Simulation summary

Calculations on Hf₂₄.₈Si₉.₆O₅₉N₆.₆ glass with r²SCAN with HSE06's shift (remark: a learned potential made the glass) yield a calculated Tauc optical gap of 4.66 eV and a real part of the refractive index at 633 nm of 2.009.
Calculations on GeSiS glass (atomic ratio Ge:Si:S = 13:20:67) with r²SCAN+D3 (remark: a learned potential made the glass) yield a ΔE_form of -0.491 eV per atom.
Calculations on B₂₄.₈Al₁₉.₅O₃₄N₂₁.₇ glass with r²SCAN with HSE06's shift (remark: a learned potential made the glass) yield a calculated Tauc optical gap of 4.90 eV and a real part of the refractive index at 633 nm of 1.745.
Calculations on Nb₁₀.₉Ta₂.₂Te₁₈.₁O₆₈.₈ glass with r²SCAN+rVV10 (remark: a learned potential made the glass) yield a density of 5.382 g/cm^3, a Young's modulus E of 64.5 GPa, a mean coordination of the cations of 4.73, a mean nearest-neighbour bond distance of 1.964 Å and a per-atom formation energy of -1.91 eV per atom.
Calculations on GeAsSe glass (atomic ratio Ge:As:Se = 22:20:58) with r²SCAN with HSE06's shift (remark: a learned potential made the glass; this method failed a lab check: Tauc gap, between like materials) yield a calculated Tauc optical gap of 1.61 eV.
With r²SCAN with HSE06's shift, we obtain for Zr₂₅.₉Si₇.₄Al₃.₇O₄₄.₇N₁₈.₃ glass (remark: a learned potential made the glass) a calculated Tauc optical gap of 3.71 eV and a real part of the refractive index at 633 nm of 2.239.
Calculations on amorphous Si79Ti16Mg5 oxide with r²SCAN+rVV10 (remark: a learned potential made the glass) yield a density of 2.338 g/cm^3, a Young's modulus E of 62.2 GPa, a mean coordination of the cations of 4.06, a mean nearest-neighbour bond distance of 1.675 Å and a per-atom formation energy of -3.01 eV per atom.
With r²SCAN with HSE06's shift, we obtain for amorphous Si52Sr35Y13 oxide (remark: a learned potential made the glass) a calculated Tauc optical gap of 6.23 eV and a real part of the refractive index at 633 nm of 1.657.
With r²SCAN with HSE06's shift, we obtain for amorphous Ga30Ge20Sb20Te30 (remark: a learned potential made the glass) a real part of the refractive index at 1550 nm of 4.480.
Calculations on In₁₅.₈Ge₁₁Sn₅.₁Ga₄.₈O₆₃.₂ glass with r²SCAN (remark: a learned potential made the glass) yield a low-frequency dielectric constant of 13.4.
With r²SCAN with HSE06's shift, we obtain for amorphous Si64Mg36 oxynitride with 43% N (remark: a learned potential made the glass) a calculated Tauc optical gap of 5.20 eV and a real part of the refractive index at 633 nm of 1.771.
Calculations on SiAsSe glass (atomic ratio Si:As:Se = 16:45:39) with r²SCAN (remark: a learned potential made the glass) yield a low-frequency dielectric constant of 9.56.
With r²SCAN+rVV10, we obtain for amorphous Si52La25Mg23 oxide (remark: a learned potential made the glass) a density of 3.781 g/cm^3, a Young's modulus E of 84.8 GPa, a mean coordination of the cations of 4.98, a mean nearest-neighbour bond distance of 2.043 Å and a per-atom formation energy of -3.21 eV per atom.
With r²SCAN, we obtain for Si₂₂.₅Zn₁₂.₈Sr₃.₅O₆₁.₂ glass (remark: a learned potential made the glass) a low-frequency dielectric constant of 7.17.
Calculations on amorphous Sn44Zn36In20 oxide with r²SCAN with HSE06's shift (remark: a learned potential made the glass) yield a real part of the refractive index at 633 nm of 2.075.
With r²SCAN with HSE06's shift, we obtain for amorphous Sb39Se61 (remark: a learned potential made the glass) a real part of the refractive index at 1550 nm of 3.346.
Calculations on Zr₃₁.₁La₂.₇O₆₆.₂ glass with r²SCAN with HSE06's shift (remark: a learned potential made the glass) yield a calculated Tauc optical gap of 5.06 eV and a real part of the refractive index at 633 nm of 2.165.
With r²SCAN, we obtain for GeAsSbSe glass (atomic ratio Ge:As:Sb:Se = 33:14:15:38) (remark: a learned potential made the glass) a low-frequency dielectric constant of 19.9.
With r²SCAN with HSE06's shift, we obtain for AsSbTe glass (atomic ratio As:Sb:Te = 26:22:52) (remark: a learned potential made the glass; this method failed a lab check: Tauc gap, between like materials) a calculated Tauc optical gap of 0.669 eV.
Calculations on Sn₂₀.₅Al₈Si₆.₂O₆₅.₃ glass with r²SCAN+rVV10 (remark: a learned potential made the glass) yield a density of 5.138 g/cm^3, a Young's modulus E of 113 GPa, a mean coordination of the cations of 5.21, a mean nearest-neighbour bond distance of 1.948 Å and a per-atom formation energy of -2.23 eV per atom.
With r²SCAN with HSE06's shift, we obtain for GeAsSe glass (atomic ratio Ge:As:Se = 11:12:77) (remark: a learned potential made the glass) a real part of the refractive index at 1550 nm of 2.655.
Calculations on amorphous Si31Se37Te32 with r²SCAN+rVV10 (remark: a learned potential made the glass) yield a density of 3.836 g/cm^3, a Young's modulus E of 13.3 GPa, an average atomic coordination of 2.63, a mean nearest-neighbour bond distance of 2.412 Å and a per-atom formation energy of -0.210 eV per atom.
Calculations on Si₃₄.₉Y₄.₈O₂₇.₂N₃₃.₂ glass with r²SCAN+rVV10 (remark: a learned potential made the glass) yield a density of 3.195 g/cm^3, a Young's modulus E of 175 GPa, a mean coordination of the cations of 4.34, a mean nearest-neighbour bond distance of 1.840 Å and a per-atom formation energy of -1.97 eV per atom.
With r²SCAN, we obtain for Hf₂₅.₇Al₁₀.₅O₅₇.₅N₆.₄ glass (remark: a learned potential made the glass) a low-frequency dielectric constant of 17.4.